Calculated properties

InGa2As3 (Cmc2_1, orthorhombic)
functional: r²SCAN+rVV10
shear elastic modulus: 39 GPa
Young's modulus of elasticity: 99 GPa

S6O17 (P1, triclinic)
functional: r²SCAN
shear elastic modulus: 6 GPa
Young's modulus of elasticity: 14 GPa

BaCu2O2 (I4_1/amd, tetragonal)
functional: r²SCAN
shear elastic modulus: 23 GPa
Young's modulus of elasticity: 62 GPa

Ba3Ir (P6_3/mcm, hexagonal)
functional: r²SCAN+D3
shear elastic modulus: 5 GPa
Young's modulus of elasticity: 13 GPa

NaTaSe2 (P63/mmc)
functional: r²SCAN+rVV10
shear elastic modulus: 49 GPa
Young's modulus of elasticity: 121 GPa

Zr15WO9N16 (R3, rhombohedral)
functional: r²SCAN
shear elastic modulus: 96 GPa
Young's modulus of elasticity: 244 GPa

RbReO4 (Pbcn)
functional: r²SCAN
shear elastic modulus: 7 GPa
Young's modulus of elasticity: 19 GPa

CuCoO2 (P63/mmc)
functional: r²SCAN+U
shear elastic modulus: 74 GPa
Young's modulus of elasticity: 198 GPa